Computed values

When an N dangling bond (backed by two Ga and one Al) with S in place of the N near the interface of SiO2 on the polar faces of Al0.25Ga0.75N (1.1 Å into the Al0.25Ga0.75N from interface 2, the N face, (000-1), of Al0.25Ga0.75N against SiO2) is calculated with HISS (remark: one site in one model; not checked against measurements), the passivation reaction energy (negative if exothermic) exchanging atoms with orthorhombic S8 and N2 molecules (Fermi level at mid-gap of Al0.25Ga0.75N) is -1.54 eV.

When S replacing a dangling-bond N atom whose three back-bonds go to Ga, near the Al2O3/GaN(0001) interface (1.2 Å inside GaN from interface 2, Al2O3/GaN on the (000-1) N face) is calculated with HISS (remark: one site in one model; not checked against measurements), the passivation reaction energy (negative if exothermic) exchanging atoms with orthorhombic S8 and N2 molecules (Fermi level at mid-gap of GaN) is -1.98 eV.